Computed values

r²SCAN predicts that Fe$_2$Co$_5$Si in Pbam, orthorhombic has a states at the Fermi level per eV per atom of its element (Fe 3d) of 0.26, a states at the Fermi level per eV per atom of its element (Co 3d) of 0.59 and a states at the Fermi level per eV per atom of its element (Si 3p) of 0.23. r²SCAN predicts that CrIrP in Pnma, orthorhombic has a field gradient Vzz (Cr) of -1.80 ×10²¹ V/m², a field gradient's asymmetry (Cr) of 0.83, a quadrupole coupling size (Cr) of 6.53 MHz, a highest NQR line (Cr) of 3.62 MHz, a field gradient Vzz (P) of 2.31 ×10²¹ V/m² and a field gradient's asymmetry (P) of 0.72. r2SCAN+rVV10 predicts that Rb4LaY3Te8 in R-3m has a calculated band gap of 1.69 eV. r²SCAN gives ScTa2C3 in Immm a volume of 11.4 Å³/atom. r²SCAN predicts that Hf$_4$Fe$_2$In$_3$Sn$_2$ in P2/m, monoclinic has a mean Bader basin volume (Hf) of 15.8 Å³, a mean Bader basin volume (Fe) of 16.5 Å³, a mean Bader basin volume (In) of 24.2 Å³ and a mean Bader basin volume (Sn) of 26.3 Å³. r²SCAN gives Ca3ZnAl3Ge2 in P-62m a permittivity at 633 nm (ε1) of -0.70 and a permittivity at 633 nm (ε2) of 28. r²SCAN gives NaIr3B2 in P6/mmm a calculated band gap with spin-orbit coupling of 0.00 eV. HSE gives Li$_4$IrO$_5$ in P$\bar{1}$, triclinic a calculated least direct gap of 2.18 eV. r²SCAN predicts that Ge(TeO$_3$)$_2$ in P2$_1$/c, monoclinic has an elastic constant (C11) of 137 GPa, an elastic constant (C12) of 23.4 GPa, an elastic constant (C13) of 17.8 GPa, an elastic constant (C22) of 43.6 GPa, an elastic constant (C23) of 30.1 GPa and an elastic constant (C33) of 52.5 GPa. r²SCAN gives TmNiGa in Pnma, orthorhombic a volume of 17.0 Å³/atom. r²SCAN predicts that Ag2Zn3Al3 in C2/m has a plasma frequency of 6.99 eV, a rms Fermi velocity of 10.8 ×10⁵ m/s, a resistivity times mean free path of 11.6 ×10⁻¹⁶ Ω m², a lowest plasma frequency of 4.86 eV, a highest plasma frequency of 8.23 eV and a resistivity times mean free path along best axis of 8.71 ×10⁻¹⁶ Ω m². r²SCAN gives NbNiRhCu in I$\bar{4}$m2, tetragonal a mean interband ε2 from 800 to 2500 nm of 26.